r²SCAN predicts that an Rh atom dissolved interstitially in amorphous Ta3N5 (charge state +1, averaged over cells) (remark: not checked against measurements; a learned potential made the glass) has a migration barrier over 10 Å from the lowest-energy site of 2.77 eV.
r²SCAN predicts that an interstitial Rh atom in organosilicate glass (SiCOH) with 25% CH2 bridges (charge state 0, averaged over cells) (remark: not checked against measurements; the glass is a bond-switching model) has a migration barrier over 10 Å from the lowest-energy site of 1.24 eV.
r2SCAN+rVV10 on r2SCAN geometries predicts that an extra Ca atom in hydrogenated amorphous silicon carbonitride (SiCN:H) with 21% H (charge 0, mean over cells) (remark: not checked against measurements; the glass is a bond-switching model; the guest binds to a flaw of the glass in some cells; may be too low, as a lower state was found) has a migration barrier over 10 Å from the lowest-energy site of 3.17 eV.
r2SCAN+rVV10 on r2SCAN geometries gives an extra W atom in porous organosilicate glass (SiCOH) with two methyl groups to three Si (charge 0, mean over cells) (remark: not checked against measurements; the glass is a bond-switching model; a saddle is unconfirmed; a lower path may be missing; charge or spin leaves the guest in some cells; an electronic state is unsure) a migration barrier over 10 Å from the lowest-energy site of 4.83 eV.
HSE06 on r2SCAN geometries gives an Rh atom dissolved interstitially in amorphous TiSi2O6 (charge state 0, averaged over cells) (remark: not checked against measurements; a learned potential made the glass) a migration barrier over 10 Å from the lowest-energy site of 1.22 eV.